First-principles data

With LAK on r2SCAN geometries, we obtain for the O atom (of those within 4 Å) whose 1s level changes most at interstitial H (charge -1) in amorphous In-Zn-O with In:Zn = 2:1 (remark: such values missed their lab check; a learned potential made the glass; some sites may ionize in a larger cell; some sites aren't minima in HSE06; some sites include a lasting rearrangement of the glass; most sites probably have a lower form) a size of the quadrupole coupling C_Q of ¹⁷O (mean over 33 sites) of 3.19 MHz, a size of the quadrupole coupling C_Q of ¹⁷O (lowest of 33 sites) of 1.03 MHz, a size of the quadrupole coupling C_Q of ¹⁷O (highest of 33 sites) of 5.18 MHz, a scatter (1σ) of the size of the quadrupole coupling C_Q of ¹⁷O (over 33 sites) of 1.12 MHz, a size of the quadrupole coupling C_Q of ¹⁷O (mean over the 4 sites where it's bonded to 2 In and 1 Zn) of 4.38 MHz and a size of the quadrupole coupling C_Q of ¹⁷O (mean over the 4 sites where it's bonded to 2 In and 2 Zn) of 3.15 MHz.
Calculations on the Ge-Sn pair (GeSi–SnSi) in α-quartz silica (space group P3_221) (total magnetization (μB): 1 for q = -1, 0 for q = -2) with r2SCAN (remark: the same atoms are lower as another defect) yield a mass-weighted displacement ΔQ between the charge states (-1/-2) of 3.48 amu^½ Å and a largest displacement of an atom between the charge states (-1/-2) of 0.34 Å.
Calculations on Hf0.5Zr0.5O2 (polar orthorhombic, No. 29) doped with Mg and Ta on 6.25% and 12.5% of the cation sites respectively (zero stress, single Hf13Zr13Ta4Mg2O64 SQS, lowest-energy unconstrained switching path found, 32 f.u. reversed) with r2SCAN+rVV10 (remark: not checked against measurements) yield a switching barrier of 46.0 meV per formula unit.
Calculations on the band of the Rh-O stretch of O bonded to Mo and Rh (one mode per cell) at the reacting site after the step MoO2Cl* → MoO2* + Cl* (earlier: MoO2Cl2 dissociates at its bond to Cl) on bare (111)-oriented Rh (1.0 nm² supercell) with r2SCAN+rVV10 (remark: such values missed their lab check in r2SCAN+rVV10; the product may have lower forms) yield a harmonic wavenumber of 350 cm-1.